We ran DFT (r2SCAN) on the (001) surface of YScPd (Pnma) (16.6 Å film) and found that its work function is 2.79 eV.
When a (010) film of Cu2GeTe3 (about 13 Å thick, with Se for the outermost Te) is calculated with BEEF-vdW, the work function is 4.88 eV.